Calculations on orthorhombic Ba4 Se1 Te3 (Pmmm) ((001) plane strained biaxially by -1.6%) with r2SCAN yield a unit cell dimension a of 4.834 Å, a lattice parameter b of 6.864 Å, a unit-cell edge length c of 9.976 Å, a crystal density of 5.073 g/cm³, a mean nearest-neighbor separation of 3.413 Å and a shortest bond length from Te to its first coordination sphere of 3.432 Å.
Calculations on trigonal Al3 As1 N1 P1 (P3m1) ((11-20) plane strained biaxially by +0.5%) with r2SCAN yield a unit cell dimension a of 3.671 Å, a unit-cell edge length c of 9.123 Å, a crystal density of 3.147 g/cm³, a mean nearest-neighbor separation of 2.147 Å, a shortest bond length from P to its first coordination sphere of 2.297 Å and a maximum distance from P to its first-shell neighbors of 2.353 Å.
Calculations on CaY2Pt3 (P4/mmm) with r2SCAN yield a unit cell dimension a of 3.493 Å, a unit-cell edge length c of 10.42 Å, a crystal density of 10.49 g/cm³, a mean nearest-neighbor separation of 2.976 Å and an average nearest-neighbor distance around Pt (CN = 13) of 3.185 Å.
Calculations on orthorhombic Be5 S1 Te4 (Imm2) with HSE06 yield a unit cell dimension a of 3.880 Å, a lattice parameter b of 19.41 Å, a unit-cell edge length c of 5.458 Å, a crystal density of 4.748 g/cm³, a mean nearest-neighbor separation of 2.305 Å and an average Be nearest-neighbor distance of 2.258 Å.
With r2SCAN, we obtain for rhombohedral Mg2 S1 Se1 (R-3m) a unit cell dimension a of 3.768 Å, a unit-cell edge length c of 18.47 Å, a crystal density of 3.502 g/cm³, a mean nearest-neighbor separation of 2.648 Å and a closest interatomic contact involving magnesium of 2.631 Å.
With r2SCAN, we obtain for tetragonal Al1 Ga2 In1 P4 (P-42m) a unit cell dimension a of 5.561 Å, a unit-cell edge length c of 5.580 Å, a crystal density of 3.898 g/cm³, a mean nearest-neighbor separation of 2.395 Å, a shortest bond length from In to its first coordination sphere of 2.512 Å and a maximum distance from In to its first-shell neighbors of 2.512 Å.
With r2SCAN, we obtain for orthorhombic Ag1 Ga2 La1 Zn1 (F222) a unit cell dimension a of 6.171 Å, a lattice parameter b of 6.190 Å, a unit-cell edge length c of 10.64 Å, a crystal density of 7.383 g/cm³, a mean nearest-neighbor separation of 2.701 Å and an average nearest-neighbor distance around Zn (CN = 4) of 2.604 Å.
With PBEsol, we obtain for Cu2ZnCl4 (I-42m) a unit cell dimension a of 5.316 Å, a unit-cell edge length c of 10.40 Å, a crystal density of 3.778 g/cm³ and a mean nearest-neighbor separation of 2.277 Å.